Simulation summary

Task: estimate the transition-state theory on r2SCAN+rVV10 (no better than guessing on published processes) result for the initial uptake of tricarbonyl(trimethylenemethane)ruthenium after the inhibitor aniline (100 Pa; a layer with a one-molecule gap in each cell wherever it stays) on bare Ru(0001) versus dried amorphous SiO2, with strained, exposed Si and 1.4 free OH per nm² (precursor at 10 Pa) (remark: this method missed its lab check on sticking probabilities; first steps on ideal surfaces, not a film's selectivity; one patch of a glass that a learned potential made; the limits are for a further step that takes 1 s or no time; the slab has a lower form; this approach missed its lab check on selectivity; uptake on Ru(0001) may be too high).
Answer: lower limit of log10 of the uptake rate on Ru(0001) over that on dried SiO2 (350 °C) 7.2 and upper limit of log10 of the uptake rate on Ru(0001) over that on dried SiO2 (350 °C) 11.8